Computed values

mBJ gives K2BiSbO6 (R3) an electron effective mass of 0.83 m_e.

DFT (PBEsol) predicts that ZrGeO4 (zirconium germanate) (Pmn2_1) has an electron effective mass of 0.76 m_e.

non-SCC DFTB+LJ (tight binding) predicts that a 2D form of BN (boron nitride) (Fmm2) (4L) has an electron effective mass of 0.52 m_e.

DFT (PBE) gives ordered LaAl0.5Ga0.5O3 (R-3) an electron effective mass of 1.62 m_e.

DFT (PBE) predicts that ScNbO4 (Cmc21) (remark: doubtful) has an electron effective mass of 1.55 m_e.

DFT (PBE) predicts that BaCaHfSnO6 (I-4) has an electron effective mass of 0.40 m_e.

DFT-LDA predicts that ordered GaTe0.75S0.25 (Cm) (remark: doubtful) has an electron effective mass of 0.33 m_e.

PBE+D3 predicts that a 2D form of PbF4 (lead tetrafluoride) (I4/mmm) (3L) has an electron effective mass of 0.80 m_e.

DFT (PBE) predicts that SrPbTi2O6 (I-42m) (remark: doubtful) has an electron effective mass of 0.66 m_e.

DFT (PBE) gives ordered GeS0.5Se0.25Te0.25 (Pm) an electron effective mass of 0.32 m_e.

PBE+D3(BJ) gives ordered As2S1.5Se1.5 (Cm) (remark: doubtful) an electron effective mass of 0.27 m_e.

DFT (PBE) gives Y2Ni2BiSb (R3m) (remark: doubtful: the gap is so narrow that the bands may be inverted) an electron effective mass of 0.76 m_e.